Calculated properties

Q: What does r2SCANh give for antifluorite Na2Te?
A: The calculated Eg is 3.13 eV.